With PW91, we obtain for monoclinic Li2NiZrO4 (space group C2/m, monoclinic) a hole eff. mass (directional harmonic avg.) of 1.390 m0 and a maximum local spin moment of 1.528 μB.